Calculated properties

Crystal  Case  Theory  Remark  ΔE relative to wurtzite [meV per formula unit]
GaN:Li,Zr (12.5 and 25 cat%, respectively), layered hexagonal structure with the layers fixed flat  no applied stress, one SQS realization with cell contents Ga30Zr12Li6N48  GGA-PBEsol  not checked against measurements  129.4